Computed values

c-boron nitride, Cl-on-N substitution by DD-RSH-CAM => max. stable charge state q 2 e, lowest stable charge state -2 e
2H-aluminum nitride, Ru-on-Al substitution by DD-RSH-CAM => max. stable charge state q 3 e, lowest stable charge state -2 e
germanium-I, substitutional Zn by r2SCAN with HSE06 band edges (remark: a further charge may be stable; this method missed its lab check) => max. stable charge state q 0.00 e, lowest stable charge state -2 e
t-tellurium, Cr at an interstitial site by HSE06 (remark: a lower state may be missing; a further charge may be stable; a charge may not be stable; this method missed its lab check) => max. stable charge state q 2 e
zincite (zinc oxide), K at an interstitial site by DD-RSH-CAM (remark: a lower state may be missing; this method missed its lab check) => max. stable charge state q 1 e, lowest stable charge state 0.00 e
cubic perovskite strontium titanate, As at an interstitial site by DD-RSH-CAM (remark: a lower state may be missing; this method missed its lab check) => max. stable charge state q 5 e, lowest stable charge state -1 e
tetragonal perovskite barium titanate, Cl at an interstitial site by r2SCAN with HSE06 band edges (remark: the perfect host is probably unstable at 0 K; a lower state may be missing; the guest may have taken a host atom's site) => max. stable charge state q 1 e, lowest stable charge state -1 e
zincblende Ge₀.₅Si₀.₅, Li-on-Si substitution by r2SCAN with HSE06 band edges (remark: a further charge may be stable) => max. stable charge state q 0.00 e, lowest stable charge state -2 e
monoclinic arsenic triselenide, Cu at an interstitial site by r2SCAN+rVV10 with HSE06 band edges (remark: a lower state may be missing) => max. stable charge state q 1 e, lowest stable charge state -1 e
cristobalite-like germanium diselenide (No. 122), Sb-on-Ge substitution by r2SCAN+rVV10 with HSE06 band edges (remark: this method missed its lab check) => max. stable charge state q 1 e, lowest stable charge state -1 e
ordered Hf₀.₅Zr₀.₅O₂ (No. 65), Y-on-Hf substitution by HSE06 (remark: a lower state may be missing; the carriers may be the host's own; a charge may not be stable; a further charge may be stable; not checked against measurements) => max. stable charge state q 1 e
anosovite-type tantalum(V) nitride, La-on-Ta substitution, 8f site, 6-fold N coordination, ⟨d⟩ = 2.09 Å by HSE06 => max. stable charge state q 4 e, lowest stable charge state -2 e
tetragonal rutile tin dioxide, Ge-on-Sn substitution by r2SCAN with HSE06 band edges => max. stable charge state q 1 e, lowest stable charge state 0.00 e
YAl3N4 (Cm), Si on Y's site, an ordered alloy by r2SCAN with HSE06 band edges (remark: this method missed its lab check) => max. stable charge state q 1 e, lowest stable charge state 0.00 e
rhombohedral lanthanum aluminate (No. 167), Na at an interstitial site by r2SCAN with HSE06 band edges (remark: a lower state may be missing; a further charge may be stable) => max. stable charge state q 1 e, lowest stable charge state 0.00 e
fluorite calcium fluoride, B at an interstitial site by r2SCAN with HSE06 band edges (remark: a lower state may be missing; a further charge may be stable) => max. stable charge state q 3 e, lowest stable charge state -3 e
t-zirconia, Ge-on-Zr substitution by r2SCAN with HSE06 band edges (remark: a further charge may be stable) => max. stable charge state q 0.00 e, lowest stable charge state -2 e
ferroelectric LiNbO3 (R3c), Ta on Nb's site by HSE06 (remark: the carriers may be the host's own; a charge may not be stable; a further charge may be stable) => max. stable charge state q 4 e
Si2ON2 (Cmc21), F on O's site by r2SCAN with HSE06 band edges (remark: the carriers may be the host's own; a further charge may be stable; this method missed its lab check) => max. stable charge state q 1 e, lowest stable charge state -1 e
zinc-blende GaSb (F-43m), Te on Sb's site by HSE06 (remark: this method missed its lab check) => max. stable charge state q 1 e, lowest stable charge state 0.00 e
zircon-type hafnium silicate, La-on-Si substitution by HSE06 (remark: not checked against measurements) => max. stable charge state q 3 e, lowest stable charge state -1 e
wurtzite gallium nitride (No. 186), Sb-on-Ga substitution by r2SCAN with HSE06 band edges (remark: a further charge may be stable) => max. stable charge state q 2 e, lowest stable charge state 0.00 e
cuprite cuprous oxide, Er-on-Cu substitution by r2SCAN with HSE06 band edges (remark: a further charge may be stable) => max. stable charge state q 2 e, lowest stable charge state 0.00 e
sphalerite zinc telluride, B-on-Zn substitution by HSE06 (remark: this method missed its lab check) => max. stable charge state q 1 e, lowest stable charge state -1 e
cubic aluminum phosphide, S-on-P substitution by DD-RSH-CAM (remark: a further charge may be stable; this method missed its lab check) => max. stable charge state q 1 e, lowest stable charge state 0.00 e
YAG (YAG) (No. 230), Ru-on-Y substitution by DD-RSH-CAM (remark: the carriers may be the host's own; a charge may not be stable; a further charge may be stable) => max. stable charge state q 3 e, lowest stable charge state -3 e
2H-WSe2 (P63/mmc), Ta on W's site by HSE06 (remark: this method missed its lab check) => max. stable charge state q 0.00 e, lowest stable charge state -1 e
2H-molybdenum disulfide, Au-on-Mo substitution by r2SCAN+rVV10 with HSE06 band edges => max. stable charge state q 1 e
GaAl7N8 (Cm), Cd on Al's site, an ordered alloy, on the 2a site with 4 N neighbours at a mean 1.90 Å by DD-RSH-CAM (remark: a lower state may be missing; a further charge may be stable; this method missed its lab check) => max. stable charge state q 1 e, lowest stable charge state -1 e
B-Ta2O5 (C2/c), Se on O's site, on the 8f site with 2 Ta neighbours at a mean 1.92 Å by HSE06 (remark: a further charge may be stable) => max. stable charge state q 6 e, lowest stable charge state 0.00 e
tetragonal PbTiO3 (P4mm), Mo on Ti's site by DD-RSH-CAM (remark: a further charge may be stable) => max. stable charge state q 2 e, lowest stable charge state 0.00 e
tungstenite (tungsten disulfide) (No. 194), Au-on-W substitution by DD-RSH-CAM (remark: a charge may not be stable) => max. stable charge state q 1 e